Calculated properties

r²SCAN+rVV10 gives the reaction N-H* + ScCp3 → N-Sc(C5H5)2* + CpH (first ligand exchange) on (0001) face of β-Si3N4 bearing 6.0 NH2 and 6.0 NH per 100 Å² (1.50 nm² cell) a zero-point correction to the activation barrier (from the adsorbed state) of -0.13 eV, a zero-point correction to the transition-state energy (relative to the separated reactants) of -0.14 eV and a zero-point correction to the reaction energy (from the separated reactants to the separated products) of -0.07 eV.
r²SCAN+rVV10 predicts that the reaction SiH3CH3(g) + H* → SiH2CH3* + H2(g) (exchange with a surface group; the two bonds swap partners) at a surface Ge atom on H-terminated Ge(111) (1.25 nm² cell) has a zero-point correction to the activation barrier (from the adsorbed state) of -0.05 eV, a zero-point correction to the transition-state energy (relative to the separated reactants) of -0.02 eV, a zero-point correction to the adsorption energy before reaction of 0.02 eV and a zero-point correction to the reaction energy (from the separated reactants to the separated products) of -0.10 eV.
r²SCAN+rVV10 predicts that the etch step *Ga + *NH2 + HCl(g) → *Ga-Cl + NH3(g) (HCl turning NH2 into NH3) on GaN (0001) face bearing NH3 on one in four first-layer Ga atoms and NH2 on all the others (1.05 nm² cell) (remark: the polar slab has an unscreened field; the saddle covers only a later part of the step; the saddle may be that of another motion) has a zero-point correction to the activation barrier (from the start of the path) of 0.04 eV and a zero-point correction to the transition-state energy (relative to the separated reactants) of 0.23 eV.
r²SCAN+rVV10 gives the reaction O-H* + Mn(EtCp)2 → O-Mn(EtCp)* + EtCpH (first ligand exchange) on hydroxylated monoclinic HfO2(-111) with 2.3 terminal and 2.3 bridging OH/nm² (1.31 nm² cell) (remark: crowded by its periodic images) a zero-point correction to the activation barrier (from the adsorbed state) of -0.16 eV.
r²SCAN+rVV10 gives the reaction O-H* + Si2Cl6 → O-Si(SiCl3)Cl2* + HCl (first ligand exchange; SiCl3 = trichlorosilyl) on hydroxylated MgO(111), with 13.1 bridging OH per nm² (0.91 nm² cell) a zero-point correction to the activation barrier (from the start of the path) of 0.01 eV, a zero-point correction to the transition-state energy (relative to the separated reactants) of 0.01 eV and a zero-point correction to the reaction energy (from the separated reactants to the separated products) of -0.09 eV.
r²SCAN+rVV10 predicts that the reaction O-H* + Sn(hmds)2 → O-Sn(hmds)* + SiMe3(NHSiMe3) (first ligand exchange; hmds = bis(trimethylsilyl)amido) on hydroxylated rutile-SnO2(110) carrying 4.7 terminal OH nm⁻² and 4.7 bridging OH nm⁻² (1.29 nm² cell) (remark: crowded by its periodic images; other bonds change too; sensitive to the slab's thickness) has a zero-point correction to the activation barrier (from the adsorbed state) of -0.10 eV and a zero-point correction to the transition-state energy (relative to the separated reactants) of -0.11 eV.
r²SCAN+rVV10 gives the reaction C2H4(g) → C2H4* (addition to dangling bonds; one C atom bonds to the bare site) at a bare Si atom on otherwise H-covered cubic SiC(001)-2×1 (3C polytype) (a neighbouring Si bears H, 1.52 nm² cell) a zero-point correction to the activation barrier (from the adsorbed state) of -0.01 eV, a zero-point correction to the transition-state energy (relative to the separated reactants) of 0.03 eV, a zero-point correction to the adsorption energy before reaction of 0.04 eV and a zero-point correction to the reaction energy (from the separated reactants to the product) of 0.02 eV.
r²SCAN+rVV10 predicts that the etch step (*Ge)(*Si)Si(OH)2 + H2O(g) + H2O(g) → (*Ge)Si(OH)3 + *SiH + H2O(g) (H2O breaking the Si-Si back bond, with a second H2O as the proton's relay; once the site has reacted with 1 H2O) on H-terminated Si0.5Ge0.5(100)-(2×1) with one H per dimer atom (at the Si that starts bonded to O at 1.64, O at 1.65, Si at 2.36 and Ge at 2.41 Å, whose 2.36 Å bond breaks, 1.22 nm² cell) (remark: one random arrangement of the alloy; other bonds change too; the relay never takes the proton) has a zero-point correction to the activation barrier (from the adsorbed state) of -0.04 eV and a zero-point correction to the transition-state energy (relative to the separated reactants) of 0.16 eV.